First-principles data

Task: estimate the a hydrogen-like model (on r²SCAN+rVV10's band mass) result for Li replacing Mg (Li_Mg) in NiAs-type magnesium telluride (remark: a hydrogen-like estimate).
Answer: defect's deepest level, from the nearer band edge 0.02 eV and dopant acceptor level above the valence-band top 0.02 eV

Task: estimate the HSE06 result for copper trifluoride (CuF₃) (R3̄c, rhombohedral).
Answer: calculated least direct gap 3.83 eV

Q: What does r2SCAN give for ordered NiGeSe₁.₅S₀.₅ (Fmm2, orthorhombic)?
A: The density is 5.28 g/cm³, the energy above competing phases is 228 meV/atom, the cohesive energy is 3.59 eV/atom and the states at Fermi level is 0.42 per eV per atom.

Q: What does r²SCAN+rVV10 give for NiCo2Ta3Te6 (P31m)?
A: The density is 8.65 g/cm³, the energy above competing phases is 24 meV/atom, the cohesive energy is 4.95 eV/atom and the states at Fermi level is 0.59 per eV per atom.

Q: What does r2SCAN give for F₅GdKLi (P2₁/c, monoclinic)?
A: The shear modulus is 26 GPa and the Young's modulus is 66 GPa.

Q: What does r2SCAN give for BaGe₃Ni₅ (Cmcm, orthorhombic)?
A: The density is 7.72 g/cm³, the energy above competing phases is 2 meV/atom, the cohesive energy is 4.49 eV/atom and the states at Fermi level is 0.50 per eV per atom.

Q: What does r2SCAN give for argentic fluoride (AgF₂) (I4/mcm, tetragonal)?
A: The bulk modulus is 64 GPa.

Q: What does r2SCAN give for the (0001) surface of LiNi5Sn3 (P6322)?
A: The surface energy is 1.11 J/m².

Q: What does PBEsol give for Bi₃Ir₃O₂Zr₁₀ (P6̄2m, hexagonal)?
A: The density is 10.80 g/cm³, the energy above competing phases is 117 meV/atom and the states at Fermi level is 0.61 per eV per atom.

Task: estimate the r2SCAN result for Ca₇F₄₈Ge₇Pb₂ (R3, rhombohedral).
Answer: electronic permittivity by r2SCAN 2.06

Task: estimate the r2SCAN result for a (100)-oriented CsP₂Ta surface (C2/c, monoclinic).
Answer: surface energy 0.20 J/m²

Task: estimate the r2SCAN result for the (110) surface of Na3CrO4 (P-42m).
Answer: surface energy 0.50 J/m²

Task: estimate the GW (G₀W₀@r²SCAN) result for monoclinic ScOF (P21/c) (start: r²SCAN).
Answer: calculated band gap 7.45 eV

Q: What does r2SCAN give for H₃NY₂ (Pn3̄m, cubic)?
A: The bulk modulus is 105 GPa.

Task: estimate the PBEsol result for a (101)-oriented CoNb₂OsSn₂ surface (I4̄2d, tetragonal) (spin-restricted).
Answer: work function 4.33 eV

Q: What does r2SCAN give for AlC₂Lu₂Ta (P6₃/mmc, hexagonal)?
A: The volume is 16.0 Å³ per atom.